Calculated properties

- In3Al2N2P3 (R3m), (11-20) surface, 5.7 Å film: HSE12 valence band maximum below the vacuum level 5.89 eV
- orthorhombic LaCrS3 (001) surface (No. 62), t_film = 19.4 Å: HISS valence band maximum below the vacuum level 5.26 eV
- LuSeO3F (P21/m), (010) surface, 13.8 Å film: HSE06 hybrid DFT valence band maximum below the vacuum level 7.61 eV
- trigonal Li3LaAs2 (10-10) surface (No. 164), t_film = 14.9 Å: HSE12s valence band maximum below the vacuum level 4.27 eV
- rhombohedral MgCd3STe3 (11-20) surface (No. 160), t_film = 8.9 Å: HISS valence band maximum below the vacuum level 6.36 eV
- InGa3Se4, neutral vacant Se site (site 2 of 4) in a sheet, cell size N_atoms = 32: r2SCAN meta-GGA (remark: doubtful) valence band maximum below the vacuum level 5.75 eV
- Pt2PdSe6 (P-31m), sheet, 1 layer: HSE06+D3(BJ) valence band maximum below the vacuum level 6.00 eV
- monoclinic TiMnO4 (001) surface (No. 13), t_film = 4.9 Å: DFT (PBEsol) (remark: not the ground state) valence band maximum below the vacuum level 6.28 eV
- Cs3F2Cl (P-3m1), (10-10) surface, 7.6 Å film: PBEsol+D3(BJ) valence band maximum below the vacuum level 5.08 eV
- NiBiSe (P213), (001) surface, 6.1 Å film: r2SCAN meta-GGA valence band maximum below the vacuum level 4.64 eV
- ScPS4, sheet: DFT (PBEsol) valence band maximum below the vacuum level 6.46 eV
- ZnTe (Pmmn), (010) surface, 13.2 Å film: BEEF-vdW valence band maximum below the vacuum level 5.32 eV; vs observed: ZnTe (F-43m): ionisation energy 5.79 eV
- SbBO3, substitutional P on the Sb site in a sheet, on 1 of 6 sublattice sites: DFT (PBEsol) (remark: doubtful) valence band maximum below the vacuum level 5.96 eV
- monoclinic Hf2SnS5Se (No. 8), 2D sheet, 1 layer thick: mTASK valence band maximum below the vacuum level 6.67 eV
- GaAlN2, film, in (010) orientation,, around 8 angstroms thick, outermost gallium swapped out for boron: DFT-LDA valence band maximum below the vacuum level 5.44 eV
- orthorhombic K2Pd3Te4 (001) surface (No. 69), t_film = 13.5 Å: HSEsol valence band maximum below the vacuum level 3.99 eV
- rhombohedral YScCSe (11-20) surface (No. 160), t_film = 3.6 Å: HISS valence band maximum below the vacuum level 4.30 eV
- orthorhombic Zr2SSe3 (No. 31), 2D sheet, 2L: DFT-LDA (remark: doubtful) valence band maximum below the vacuum level 5.83 eV
- orthorhombic BaCu2Te2 (010) surface (No. 62), t_film = 8.8 Å: HSE06 hybrid DFT valence band maximum below the vacuum level 4.33 eV
- triclinic CsVSSe2 (100) surface (No. 2), t_film = 10.9 Å: HSE12 (remark: doubtful: this k-mesh is coarse for a metal) valence band maximum below the vacuum level 4.43 eV
- rhombohedral ZnSe (11-20) surface (No. 160), t_film = 4.0 Å: DFT (PBEsol) valence band maximum below the vacuum level 5.87 eV; vs observed: ZnSe (F-43m): ionisation energy 6.82 eV (vacuum-cleaved surface)
- monoclinic Sr3Si2As4 (001) surface (No. 15), t_film = 12.4 Å: mBEEF valence band maximum below the vacuum level 4.43 eV
- trigonal YCu3P2 (11-20) surface (No. 164), t_film = 3.9 Å: r2SCAN meta-GGA valence band maximum below the vacuum level 4.41 eV
- Sr2AuBi, (110) film, about 8 Å thick, with As for the outermost Bi: HSE12s+SOC valence band maximum below the vacuum level 2.93 eV